{"compound": "Ag3TaTe4", "space_group": "P-43m, no. 215", "system": "temperature: 300", "method": "Boltzmann equation in r²SCAN", "mean lattice thermal conductivity at 300 K by the Boltzmann equation in r2SCAN [W/(m K)]": 2.31, "lattice thermal conductivity in its worst direction at 300 K by the Boltzmann equation in r2SCAN [W/(m K)]": 2.31, "ratio of the best direction's lattice thermal conductivity to the worst's at 300 K by the Boltzmann equation in r2SCAN": 1.00, "mean width of the phonons, as a share of their frequency, in r2SCAN at 300 K [%]": 2.9, "share of the lattice thermal conductivity that is tunnelling between modes at 300 K by the Boltzmann equation in r2SCAN [%]": 2.30}
{"compound": "Ca6FeN5", "space_group": "Pbcm, no. 57", "method": "DFT (r2SCAN)", "volume [Å³ per atom]": 17}
{"compound": "MgHfO2", "space_group": "R3m, no. 160", "method": "hybrid DFT (HSE06)", "remark": "or more", "hole mass in HSE06, in the heaviest direction [mₑ]": 50, "least vertical distance from the holes' band to the next, near its edge, in HSE06 [eV]": 3.00}
{"compound": "AgInTeSe", "space_group": "I212121, no. 24", "system": "(012) surface", "method": "DFT (r2SCAN)", "surface energy [J/m²]": 0.3}
{"compound": "CaCo2Sb2O8", "space_group": "Cmc21, no. 36", "method": "r²SCAN+U", "density [g/cm³]": 5.31, "energy above competing phases [meV/atom]": 90}
{"compound": "HgPt3S4", "space_group": "P21/c, no. 14", "system": "carriers: electrons", "method": "hybrid DFT (HSE06)", "least vertical distance from the electrons' band to the next, near its edge, in HSE06, up to 5 eV [eV]": 0.04, "limited density-of-states mass of the electrons in HSE06 [mₑ]": 1.43}
{"compound": "As2Te2Se", "space_group": "P21/c, no. 14", "method": "r²SCAN+D4", "formation energy [eV per atom]": 0.0}
{"compound": "NaSb5Te8", "space_group": "P2/m, no. 10", "method": "r²SCAN+rVV10", "formation energy [eV per atom]": -0.2}